Computed values

An O atom (bonded to 1 In and 2 Ga at 1.84 to 2.30 Å) in a-In-Ga-O (cation ratio In:Ga = 1:5) (defect-free, quenched sample 1) was studied in r²SCAN with semicore states (remark: such values missed their lab check; a learned potential made the glass), where its ¹⁷O QCC (C_Q) equals 4.42 MHz.
Within HSE06 on r²SCAN geometries, an O atom (bonded to 1 In, 1 Ga and 2 Zn; 3.09 Å from the defect) at an O vacancy holding one H (charge +1; as H on metal; the missing O was bonded to 1 Ga and 3 Zn; nearest metals Ga at 1.8 Å, Zn at 1.9 Å, Zn at 2.9 Å, Zn at 3.1 Å and Ga at 3.3 Å) in amorphous phase of InGaZnO4 (3 K/ps quench) (remark: such values missed their lab check; a learned potential made the glass; includes a lasting rearrangement of the glass) is found to have a ¹⁷O QCC (C_Q) of 2.69 MHz.
An O atom (neighbours Ga at 1.93 Å (which has 4 O), Ga at 2.02 Å (4 O), Zn at 2.07 Å (5 O), In at 2.30 Å (5 O); 2.9 Å from the defect) at an O vacancy (charge +2; the missing O was bonded to 2 Ga and 1 Zn; nearest metals Zn at 2.2 Å, Ga at 2.3 Å, Ga at 2.6 Å, Zn at 3.3 Å and Zn at 3.5 Å) in amorphous phase of In-Ga-Zn-O with 1:2:1 cation stoichiometry was studied in LAK on r²SCAN geometries (remark: such values missed their lab check; a learned potential made the glass), where its ¹⁷O QCC (C_Q) equals 3.16 MHz and its η_Q equals 0.48.
Within LAK on r²SCAN geometries, an O atom (neighbours In at 2.08 Å (which has 5 O), In at 2.11 Å (4 O), In at 2.15 Å (5 O); 2.4 Å from the defect) at an O vacancy (charge 0; the missing O was bonded to 4 In; nearest metals In at 1.7 Å, In at 2.1 Å, In at 2.2 Å, In at 2.4 Å and Ga at 3.4 Å) in amorphous phase of In-Ga-Zn-O with 3:1:2 cation stoichiometry (remark: such values missed their lab check; a learned potential made the glass; includes a lasting rearrangement of the glass) is found to have a ¹⁷O QCC (C_Q) of 3.96 MHz and a η_Q of 0.10.